Crystal & Case & Functional & Remark & Result \\
\hline
thermal ALD TiSi$_2$ on an Si-terminated C49-TiSi$_2$ (021) substrate (a < c < b axis convention), with an Ti(CH$_3$CH(CH$_3$)O)4 dose followed by a SiH$_4$ dose & doses: 10 Pa for 2 s then 100 Pa for 10 s, with 5 s purges & a mean-field microkinetic model on optB88-vdW//rev-vdW-DF2 (worse than guessing on published processes) & this model missed its lab check; growth from the precursor alone may be false; the model has no sink for the precursor's carbon, so any that stays limits growth; no growth of TiSi2, with solid SiC favoured; that may be false, as this functional puts deposition too far uphill & net Si growth per cycle at 100 °C 0.00 atoms/nm²; net Ti growth per cycle at 100 °C 0.00 atoms/nm²; net Si growth per cycle at 200 °C 0.00 atoms/nm²; net Ti growth per cycle at 200 °C 0.00 atoms/nm²; net Si growth per cycle at 300 °C 0.00 atoms/nm²; net Ti growth per cycle at 300 °C 0.00 atoms/nm² \\
thermal atomic layer deposition of Ti$_5$Si$_3$ on Si/Ti-terminated Ti$_5$Si$_3$(0001), first dose [Ti(N(CH$_3$)$_2$)4], second dose Si$_2$H$_6$ & doses: 10 Pa for 2 s then 100 Pa for 10 s, with 5 s purges & a mean-field microkinetic model on rev-vdW-DF2 (worse than guessing on published processes) & this model missed its lab check; the model has no sink for the precursor's carbon, so any that stays limits growth; no growth of Ti5Si3, with solid SiC favoured; that may be false, as this functional puts deposition too far uphill & net Si growth per cycle at 300 °C 0.00 atoms/nm²; net Ti growth per cycle at 300 °C 0.00 atoms/nm²; net Si growth per cycle at 400 °C 0.00 atoms/nm²; net Ti growth per cycle at 400 °C 0.00 atoms/nm² \\
thermal ALD of TiSi onto the Si-terminated TiSi(210) substrate (b < c < a axis convention) from Ti(N(CH$_3$)$_2$)4, then SiH$_2$I$_2$ & doses: 10 Pa for 2 s then 100 Pa for 10 s, with 5 s purges & a mean-field microkinetic model on optB88-vdW//rev-vdW-DF2 (worse than guessing on published processes) & this model missed its lab check; growth from the precursor alone may be false; the model has no sink for the precursor's carbon, so any that stays limits growth; some by-products' volatility is assumed; saturation is unsure, as dense layers rebuild the surface; self-limited growth, off the film's composition, with solid SiC favoured; the amount may depend on the film's assumed reach; the precursor alone deposits more if its residues can form a compound & net Si growth per cycle at 300 °C 18 atoms/nm²; net Ti growth per cycle at 300 °C 9.3 atoms/nm² \\